Simulation summary

α-cristobalite SiO2(101) with 4.9 single silanols per nm², etch step (*NH)2(*O)SiF + H(g) → (*NH)2SiHF + *O• (H• breaking the Si-O back bond, from the Si side; NH in place of two of the site's O neighbours), 1.63 nm² cell | transition-state theory on HSE06-D3(BJ)//r2SCAN+rVV10 with a CCSD(T) cluster correction (remark: this method missed its lab check on barriers; a lower path may exist; semilocal DFT tends to lower or remove radicals' barriers; the saddle may be that of another motion) | log10 of the rate of passage through the TS in s⁻¹ per free site from the gas-phase reactant at 1 Torr and 25 °C: -36.5 | log10 of the rate of passage through the TS in s⁻¹ per free site from the gas-phase reactant at 1 Torr and 250 °C: -18.7 | log10 of the rate of passage through the TS in s⁻¹ per free site from the gas-phase reactant at 1 Torr and 600 °C: -9.3
Ge(001)-(2×1):H surface, apart from the reacting sites, reaction P(SiH3)3(g) → P(SiH3)2* + SiH3* (dissociative adsorption) at the two atoms of one dimer (bare Ge and bare Ge), 2.56 nm² surface cell | transition-state theory on rev-vdW-DF2//r2SCAN+rVV10 (remark: r2SCAN+rVV10 missed its lab check on barriers) | log rate (base 10, s⁻¹ per free site) with the gas at 1 Torr as the initial state, at 300 °C: 4.6 | log rate (base 10, s⁻¹ per free site) with the gas at 1 Torr as the initial state, at 400 °C: 3.9 | log rate (base 10, s⁻¹ per free site) with the gas at 1 Torr as the initial state, at 500 °C: 3.4 | log10 of the rate constant in s⁻¹ from the adsorbed state at 300 °C: 7.2 | log10 of the rate constant in s⁻¹ from the adsorbed state at 400 °C: 8.0 | log10 of the rate constant in s⁻¹ from the adsorbed state at 500 °C: 8.6
clean Si(111)-(2×2) with adatoms, reaction GeH3SiH3(g) → GeH3* + SiH3* (dissociative adsorption; GeH3 goes to the Si adatom and SiH3 to the Si rest atom) at an adatom and the nearest rest atom (bare Si and bare Si), 1.54 nm² surface cell | transition-state theory on r2SCAN+rVV10 (remark: this method missed its lab check on barriers) | log rate (base 10, s⁻¹ per free site) with the gas at 1 Torr as the initial state, at 400 °C: 0.6 | log rate (base 10, s⁻¹ per free site) with the gas at 1 Torr as the initial state, at 600 °C: 0.9 | log rate (base 10, s⁻¹ per free site) with the gas at 1 Torr as the initial state, at 800 °C: 1.1 | log rate (base 10, s⁻¹ per free site) with the gas at 1 Torr as the initial state, at 1000 °C: 1.3 | log10 of the rate constant in s⁻¹ from the adsorbed state at 400 °C: 8.2 | log10 of the rate constant in s⁻¹ from the adsorbed state at 600 °C: 8.9
Si0.5Ge0.5(100)-(2×1), with one H on each dimer atom, etch step (*Ge)(*Si)(*SiH)GeH + HF(g) → (*Ge)(*Si)GeHF + *SiH2 (HF breaking the Ge-Si dimer bond), at the Ge that starts bonded to H at 1.54, Si at 2.40, Si at 2.46 and Ge at 2.44 Å, whose 2.46 Å bond breaks, 1.22 nm² cell | transition-state theory on HSE06-D3(BJ)//r2SCAN+rVV10 with a ωB97M-V cluster correction (remark: r2SCAN+rVV10 missed its lab check on barriers; one random arrangement of the alloy) | log10 of the rate of passage through the TS in s⁻¹ per free site from the gas-phase reactant at 1 Torr and 25 °C: -21.6 | log10 of the rate of passage through the TS in s⁻¹ per free site from the gas-phase reactant at 1 Torr and 250 °C: -10.8 | log10 of the rate of passage through the TS in s⁻¹ per free site from the gas-phase reactant at 1 Torr and 600 °C: -5.0 | log10 of the rate constant in s⁻¹ for reaction from the adsorbed state at 25 °C: -15.4 | log10 of the rate constant in s⁻¹ for reaction from the adsorbed state at 250 °C: -3.4